Computed values

[PBEsol] HgSrSbH (#164): net magnetization = 0.00 μB/atom
[r2SCAN+rVV10] pyrite-type MgTe2 (Pa-3): volumetric mass density = 5.31 g/cc, signed distance to the hull of all other phases (positive above) = -29 meV per atom, energy of cohesion = 2.99 eV per atom
[r²SCAN] Nb5B8F2 (R-3m): volume per atom = 10.8 Å^3/atom
[r2SCAN+rVV10] Rb4K6Tl5Cl15 (C2/m) (remark: without LO-TO splitting): ω_max(Γ) = 180 cm-1
[r2SCAN+D4] BSeBr (#4): ΔEf = -0.31 eV per atom
[r²SCAN] ThAu2Si2 (I4/mmm): volume per atom = 19.1 Å^3/atom
[time-dependent LDA] Rh4Ir3P4 (P-6m2): energy of the dominant peak in the electron energy-loss spectrum from time-dependent DFT = 26.7 eV
[r²SCAN] Mg₂Sr (#227): volumetric mass density = 2.40 g/cc, signed distance to the hull of all other phases (positive above) = -35 meV per atom, energy of cohesion = 1.85 eV per atom, DOS at the Fermi level = 0.79 per eV per atom